B2GP-PLYP-D3(BJ)//ωB97X-D3(BJ) predicts that O⁻ production by DEA to gas-phase RuO2F2 with RuOF2 as the neutral fragment (remark: not checked against measurements) has a 0 K thermochemical limit for the reaction of 2.59 eV.
PBE0-D3(BJ)//ωB97X-D3(BJ) predicts that the gas-phase dissociative electron attachment e⁻ + ScH(OMe)2 → Sc(OMe)2 + H⁻ (remark: not checked against measurements) has a 0 K thermochemical limit for the reaction of 2.32 eV.
r2SCAN-D4//ωB97X-D3(BJ) predicts that the gas-phase dissociative electron attachment e⁻ + SiMe3Cl → SiMe3⁻ + Cl (remark: not checked against measurements) has a 0 K thermochemical limit for the reaction of 4.26 eV.
B2GP-PLYP-D3(BJ)//ωB97X-D3(BJ) gives the gas-phase ion-pair formation e⁻ + WCp2H → WCp2⁺ + H⁻ + e⁻ (remark: not checked against measurements) a 0 K thermochemical limit for the reaction of 8.40 eV.
B2GP-PLYP-D3(BJ)//ωB97X-D3(BJ) gives the gas-phase dissociative ionization e⁻ + SiH2(NMe2)2 → SiH2(NMe2) + NMe2⁺ + 2 e⁻ (remark: not checked against measurements; a ground state's spin is unsure; the ion is taken intact, though it has a lower isomer) a 0 K thermochemical limit for the reaction of 12.74 eV.
CCSD(T)//ωB97X-D3(BJ) predicts that the gas-phase dissociative electron attachment e⁻ + Si2Me6 → SiMe2(SiMe3)⁻ + CH3 (remark: not checked against measurements) has a 0 K thermochemical limit for the reaction of 2.55 eV.
r2SCAN-D4//ωB97X-D3(BJ) predicts that the gas-phase dissociative electron attachment e⁻ + CH2Ph → C7H6⁻ (SMILES [CH]c1ccccc1) + H (parent molecule: benzyl radical) (remark: not checked against measurements) has a 0 K thermochemical limit for the reaction of 3.57 eV.
PBE0-D3(BJ)//ωB97X-D3(BJ) gives I⁻ production by DEA to gas-phase NiI2 with NiI as the neutral fragment (remark: not checked against measurements) a 0 K thermochemical limit for the reaction of -0.42 eV.
PBE0-D3(BJ)//ωB97X-D3(BJ) gives the gas-phase dissociative electron attachment e⁻ + HNiPr2 → NHiPr⁻ + iPr (parent molecule: diisopropylamine) (remark: not checked against measurements) a 0 K thermochemical limit for the reaction of 2.65 eV.
PBE0-D3(BJ)//ωB97X-D3(BJ) predicts that the gas-phase dissociative electron attachment e⁻ + SiMe3(NiPr2) → SiMe2(NiPr2)⁻ + CH3 (remark: not checked against measurements) has a 0 K thermochemical limit for the reaction of 2.88 eV.
r2SCAN-D4//ωB97X-D3(BJ) gives the gas-phase ion-pair formation e⁻ + RhCp(NH3) → Rh(NH3)⁺ + Cp⁻ + e⁻ (remark: not checked against measurements) a 0 K thermochemical limit for the reaction of 7.89 eV.
PBE0-D3(BJ)//ωB97X-D3(BJ) gives the gas-phase dissociative ionization e⁻ + LaH(vinyl)2 → La(vinyl)2⁺ + H + 2 e⁻ (remark: not checked against measurements) a 0 K thermochemical limit for the reaction of 7.64 eV.
CCSD(T)//ωB97X-D3(BJ) gives the gas-phase dissociative ionization e⁻ + ZrMe3 → ZrMe2⁺ + CH3 + 2 e⁻ (remark: not checked against measurements) a 0 K thermochemical limit for the reaction of 9.39 eV.
PBE0-D3(BJ)//ωB97X-D3(BJ) predicts that the gas-phase dissociative ionization e⁻ + GaH2(SMe) → GaH2⁺ + SMe + 2 e⁻ (remark: not checked against measurements) has a 0 K thermochemical limit for the reaction of 10.53 eV.
CCSD(T)//ωB97X-D3(BJ) predicts that electron ionization of gaseous CF2CFCF2 with neutral loss of C2F3 to leave CF2⁺ and 2 free electrons (parent molecule: pentafluoroallyl radical) (remark: not checked against measurements) has a 0 K thermochemical limit for the reaction of 14.56 eV.
ωB97M-V//ωB97X-D3(BJ) gives the OH⁺ + OH⁻ channel in electron-impact dissociation of gas-phase H2O2 (parent molecule: hydrogen peroxide) (remark: not checked against measurements) a 0 K thermochemical limit for the reaction of 13.34 eV.
r2SCAN-D4//ωB97X-D3(BJ) gives dissociative electron capture by gaseous YI2(OH) to form the YI2⁻ anion and neutral OH (remark: not checked against measurements) a 0 K thermochemical limit for the reaction of 4.14 eV.
CCSD(T)//ωB97X-D3(BJ) predicts that O⁻ formation via the gas-phase ion-pair process SO + e → O⁻ + S⁺ + e (remark: not checked against measurements) has a 0 K thermochemical limit for the reaction of 14.09 eV.
ωB97M-V//ωB97X-D3(BJ) predicts that H⁻ production by DEA to gas-phase IrH(PF3)4 with Ir(PF3)4 as the neutral fragment (remark: not checked against measurements) has a 0 K thermochemical limit for the reaction of 2.88 eV.
r2SCAN-D4//ωB97X-D3(BJ) gives the gas-phase dissociative electron attachment e⁻ + InH3(py) → InH2(py)⁻ (as loosely held pieces) + H (py: pyridine) (remark: not checked against measurements) a 0 K thermochemical limit for the reaction of 2.09 eV.
r2SCAN-D4//ωB97X-D3(BJ) predicts that the O⁻ + HOCH⁺ ion-pair channel of gas-phase HCOOH under electron impact (parent molecule: formic acid) (remark: not checked against measurements) has a 0 K thermochemical limit for the reaction of 14.86 eV.
ωB97M-V//ωB97X-D3(BJ) gives the CF3C(O)CF2⁻ + F dissociation channel of electron attachment to an isolated (CF3)2CO molecule (parent molecule: hexafluoroacetone) (remark: not checked against measurements) a 0 K thermochemical limit for the reaction of 2.37 eV.
B2GP-PLYP-D3(BJ)//ωB97X-D3(BJ) predicts that the gas-phase dissociative ionization e⁻ + LaCl3(OMe2) → LaCl2(OMe2) + Cl⁺ + 2 e⁻ (remark: not checked against measurements) has a 0 K thermochemical limit for the reaction of 18.47 eV.
ωB97M-V//ωB97X-D3(BJ) predicts that the gas-phase dissociative electron attachment e⁻ + SbOCl2 → SbOCl + Cl⁻ (remark: not checked against measurements) has a 0 K thermochemical limit for the reaction of -1.76 eV.
B2GP-PLYP-D3(BJ)//ωB97X-D3(BJ) predicts that the gas-phase dissociative electron attachment e⁻ + In(vinyl)3 → In(vinyl)2⁻ + C2H3 (remark: not checked against measurements) has a 0 K thermochemical limit for the reaction of 1.53 eV.
CCSD(T)//ωB97X-D3(BJ) gives F⁻ production by DEA to gas-phase HfF3Cl with HfF2Cl as the neutral fragment (remark: not checked against measurements) a 0 K thermochemical limit for the reaction of 3.58 eV.
r2SCAN-D4//ωB97X-D3(BJ) gives the gas-phase dissociative ionization e⁻ + TiCp(NMe2)3 → Ti(NMe2)3 + Cp⁺ + 2 e⁻ (remark: not checked against measurements) a 0 K thermochemical limit for the reaction of 11.56 eV.
r2SCAN-D4//ωB97X-D3(BJ) predicts that the gas-phase dissociative electron attachment e⁻ + Al(NEt2) → Al⁻ + NEt2 (remark: not checked against measurements) has a 0 K thermochemical limit for the reaction of 2.89 eV.
PBE0-D3(BJ)//ωB97X-D3(BJ) gives the gas-phase ion-pair formation e⁻ + Mo(EtCp)(CO) → Mo(EtCp)⁻ + CO⁺ + e⁻ (remark: not checked against measurements) a 0 K thermochemical limit for the reaction of 15.46 eV.
B2GP-PLYP-D3(BJ)//ωB97X-D3(BJ) gives the gas-phase dissociative ionization e⁻ + SbH2(NEtMe) → SbH2 + NEtMe⁺ (rearranged) + 2 e⁻ (remark: not checked against measurements) a 0 K thermochemical limit for the reaction of 7.20 eV.
B2GP-PLYP-D3(BJ)//ωB97X-D3(BJ) gives the Br⁻ + SiHClI⁺ ion-pair channel of gas-phase SiHClBrI under electron impact (remark: not checked against measurements) a 0 K thermochemical limit for the reaction of 8.09 eV.
r2SCAN-D4//ωB97X-D3(BJ) gives the gas-phase dissociative electron attachment e⁻ + disilazane → NSi2H6 + H⁻ (remark: not checked against measurements) a 0 K thermochemical limit for the reaction of 3.74 eV.